Simulation summary

formula, functional, remark, result
grain boundary diffusion of Ge along the Σ5 (310)[001] symmetric tilt grain boundary in fcc Cu, PBEsol, the same calculation in r2SCAN missed its lab check, energy of substitutional Ge above the most favourable Ge configuration there 0.00 eV; E(Ge_Cu + V_Cu pair) − E(most stable Ge state there) 0.61 eV; energy of the Ge interstitial/interstitialcy relative to the lowest-energy Ge configuration there 0.32 eV
Ge diffusion along the Σ7 (321)[-111] symmetric tilt grain boundary in fcc Au, PBEsol, the same calculation in r2SCAN missed its lab check, energy of substitutional Ge above the most favourable Ge configuration there 0.00 eV; E(Ge_Au + V_Au pair) − E(most stable Ge state there) 0.36 eV; energy of the Ge interstitial/interstitialcy relative to the lowest-energy Ge configuration there 0.50 eV